Simulation summary

[DFT-r2SCAN] MoP (P-6m2, No. 187), suspended (10-10)-oriented film, 1.12 nm in thickness,, 8 atomic layers thick, different top and bottom surfaces, ordered adsorption of N (9.7 atoms/nm²) on the P-terminated top only, conduction along [1-210] at 300 K (remark: not checked against measurements; the adsorbed layer is unstable against desorbing as molecules): ballistic electrical conductance per unit width with a rigid -0.2 eV shift of the Fermi level = 9.27 G₀/nm, ballistic electrical conductance per unit width with a rigid -0.1 eV shift of the Fermi level = 9.11 G₀/nm, ballistic electrical conductance per unit width with a rigid +0.1 eV shift of the Fermi level = 7.97 G₀/nm, ballistic electrical conductance per unit width with a rigid +0.2 eV shift of the Fermi level = 7.83 G₀/nm
[PBEsol on rescaled r²SCAN geometries] RuAl (Pm-3m), free-standing 1.12 nm thick (111) film, 13 atomic layers, both faces Al-terminated, with 6.5 N atoms/nm² adsorbed in an ordered layer on the top face, 300 K, current along [10-1] (remark: not checked against measurements): ballistic Landauer conductance per width = 8.94 G₀/nm, conductance per unit cross-section in the ballistic limit = 0.620 ×10¹⁵ S/m², ratio of ballistic conductance per cross-sectional area to that of the bulk = 0.452, conductivity normalised by its bulk value at the same constant τ = 0.190, ballistic conductance relative to the clean film along the same crystal direction = 0.824
[PBEsol on rescaled r²SCAN geometries] NiSi (Pnma, No. 62), suspended (100)-oriented film, 1.28 nm in thickness,, 20-atomic-layer slab, both surfaces Si-terminated, unrelaxed spacing of 0.87 Å to the subsurface Ni layer, T = 300 K, transport along [001] (remark: not checked against measurements): ballistic electrical conductance per unit width with a rigid -0.2 eV shift of the Fermi level = 6.42 G₀/nm, ballistic electrical conductance per unit width with a rigid -0.1 eV shift of the Fermi level = 6.95 G₀/nm, ballistic electrical conductance per unit width with a rigid +0.1 eV shift of the Fermi level = 5.55 G₀/nm, ballistic electrical conductance per unit width with a rigid +0.2 eV shift of the Fermi level = 5.53 G₀/nm
[DFT-r2SCAN] AlNi (Pm-3m, No. 221), suspended (110)-oriented film, 0.61 nm in thickness,, number of atomic layers: 3, T: 300 K, transport axis: [001] (remark: not checked against measurements): ballistic Landauer conductance per width = 9.31 G₀/nm, conductance per unit cross-section in the ballistic limit = 1.19 ×10¹⁵ S/m², ratio of ballistic conductance per cross-sectional area to that of the bulk = 1.20, conductivity normalised by its bulk value at the same constant τ = 0.959